Relaxed structures from a DFT study of Co substituting for Si at the (011) twin boundary in MnP-type NiSi

They can include metastable forms and reference structures, such as a clean host or a free molecule. Learned potentials proposed many of the starting structures, and made any amorphous part.

A bicrystal and its third vector (CoNi80Si79, net moment 2.1 μB), relaxed in r2SCAN:
160
Lattice="5.111 6.4961 0.0005 -5.111 6.4961 -0.0034 0.011 -0.0065 28.6961" pbc="T T T"
Ni 1.278 2.085 0.002
Ni -1.278 2.734 0
Ni -1.278 5.333 0.002
Ni 3.833 5.333 0.001
Ni -3.834 5.984 -0.002
Ni 1.278 5.983 -0.001
Ni 1.278 8.581 0.003
Ni -1.278 9.23 -0.004
Si -0.402 0.762 0.95
Si 0.401 4.011 0.949
Si -0.401 7.258 0.947
Si 0.4 10.507 0.949
Si -2.846 5.539 1.959
Si 2.265 5.541 1.96
Si -2.266 8.788 1.957
Si 2.846 8.789 1.962
Ni -1.217 4.212 2.683
Ni -3.894 7.459 2.678
Ni 1.218 7.461 2.687
Ni -1.22 10.709 2.68
Ni 1.316 3.664 3.067
Ni -1.315 6.91 3.064
Ni 3.796 6.911 3.069
Ni 1.314 10.159 3.067
Si -0.346 2.345 3.842
Si 0.348 5.592 3.845
Si -0.352 8.842 3.839
Si 0.347 12.088 3.841
Si -2.187 3.997 4.785
Si 2.92 4.002 4.789
Si -2.922 7.247 4.783
Si 2.192 7.249 4.79
Ni 1.242 2.701 5.585
Ni -1.243 5.944 5.581
Ni 3.87 5.945 5.587
Ni 1.239 9.199 5.577
Ni -1.315 2.118 5.928
Ni -3.794 5.361 5.925
Ni 1.317 5.366 5.936
Ni -1.325 8.617 5.928
Si 0.364 0.815 6.693
Si -0.349 4.058 6.707
Si 0.349 7.315 6.684
Si -0.359 10.554 6.704
Si -2.191 5.682 7.66
Si 2.923 5.68 7.673
Si -2.928 8.948 7.673
Si 2.188 8.925 7.659
Ni -1.249 7.64 8.445
Ni 3.878 7.635 8.434
Ni 1.249 10.872 8.443
Ni 1.241 4.389 8.486
Ni 1.308 7.048 8.734
Ni -1.313 3.777 8.77
Ni -3.787 7.047 8.763
Ni -1.31 10.284 8.784
Si -0.412 5.745 9.531
Si -0.344 12.243 9.529
Si 0.368 2.481 9.608
Si 0.386 8.982 9.584
Si -2.886 4.11 10.535
Si -2.221 7.373 10.538
Si 2.896 7.364 10.521
Si 2.204 4.104 10.574
Ni 1.171 6.056 11.118
Ni -1.223 2.795 11.324
Ni -3.86 6.037 11.287
Ni -1.226 9.278 11.287
Ni 3.807 5.467 11.546
Ni 1.318 2.24 11.733
Ni -1.332 5.492 11.679
Ni 1.354 8.753 11.697
Si -0.326 0.852 12.411
Si 0.364 4.235 12.431
Si -0.238 7.392 12.41
Si 0.241 10.67 12.439
Co 2.119 5.745 13.3
Si -2.933 5.68 13.395
Si 2.964 8.886 13.436
Si -2.12 8.951 13.416
Ni -1.255 4.348 14.335
Ni -3.799 7.587 14.334
Ni 1.311 10.229 14.348
Ni 1.263 3.599 14.39
Ni -1.249 6.946 14.357
Ni 3.885 6.964 14.416
Ni 1.252 7.7 14.424
Ni -1.251 10.834 14.458
Si 0.506 5.669 15.197
Si -0.405 2.414 15.317
Si -0.387 8.941 15.316
Si 0.442 12.179 15.298
Si -2.805 4.172 16.298
Si 2.293 4.189 16.276
Si -2.26 7.421 16.291
Si 2.819 7.419 16.291
Ni 1.239 2.276 17.006
Ni -1.176 5.515 16.985
Ni 3.915 5.522 17.004
Ni 1.233 8.762 17.043
Ni -1.302 2.8 17.43
Ni 1.332 6.039 17.412
Ni -3.765 6.053 17.421
Ni -1.3 9.305 17.416
Si -0.315 0.878 18.174
Si 0.354 4.127 18.176
Si -0.322 7.37 18.168
Si 0.359 10.631 18.18
Si -2.154 5.727 19.107
Si 2.947 5.732 19.113
Si -2.909 8.981 19.114
Si 2.201 8.98 19.136
Ni -1.222 3.78 19.93
Ni -3.842 7.026 19.922
Ni 1.262 7.027 19.928
Ni -1.223 10.279 19.92
Ni -1.295 7.618 20.246
Ni 1.336 4.373 20.253
Ni 3.818 7.619 20.253
Ni 1.339 10.871 20.257
Si 0.39 2.421 21.028
Si -0.347 5.671 21.031
Si 0.384 8.92 21.032
Si -0.345 12.167 21.025
Si -2.175 4.045 22.004
Si 2.937 4.045 21.999
Si -2.892 7.291 21.996
Si 2.217 7.294 22.001
Ni -1.216 2.098 22.768
Ni -3.852 5.347 22.767
Ni 1.26 5.348 22.768
Ni -1.217 8.594 22.767
Ni 1.336 2.683 23.11
Ni -1.293 5.931 23.114
Ni 3.818 5.931 23.111
Ni 1.335 9.179 23.115
Si 0.39 0.735 23.909
Si -0.344 3.982 23.909
Si 0.389 7.23 23.911
Si -0.346 10.479 23.907
Si -2.882 5.576 24.854
Si 2.231 5.576 24.854
Si -2.189 8.824 24.852
Si 2.923 8.825 24.855
Ni 1.262 3.648 25.628
Ni -1.219 6.896 25.625
Ni 3.893 6.896 25.628
Ni 1.261 10.144 25.629
Ni -1.316 4.195 26.013
Ni -3.752 7.442 26.012
Ni 1.359 7.443 26.015
Ni -1.317 10.691 26.01
Si -0.267 2.277 26.737
Si 0.31 5.525 26.737
Si -0.267 8.772 26.734
Si 0.309 12.02 26.737
Si -2.935 3.996 27.748
Si 2.175 3.997 27.747
Si -2.132 7.245 27.745
Si 2.979 7.245 27.748
